Computed values

| formula | system | functional | remark | ΔE relative to the m-phase film [meV per formula unit] |
|---|---|---|---|---|
| polar orthorhombic (Pca21) ZrO2 with Ga on 12.5% of the cation sites and compensating vacancies on 3.12% of the O sites | clamped to the polar phase's (001) plane at -2% biaxial strain, in its own lowest orientation, one quasi-random Zr28Ga4O62 cell | PBEsol | not checked against measurements | 12.9 |
| Hf0.5Zr0.5O2:Ga (Pca2₁, 12.5% cation-site substitution, 3.12% of O sites vacant for charge balance) | in-plane cell vectors of the polar phase's (111) plane scaled by -2% biaxial strain, own orientation of lowest energy, one special quasi-random Hf14Zr14Ga4O62 cell | r2SCAN | not checked against measurements; the monoclinic phase is strongly distorted; the best-oriented polar phase is strongly distorted | 21.2 |